1. Ag2Cu3NiSn2 [Pm], neutral Ni vacancy, 32-atom cell: r²SCAN average outward movement of the atoms coordinating the defect site 0.013 angstrom, max. displacement of host atoms 0.185 angstrom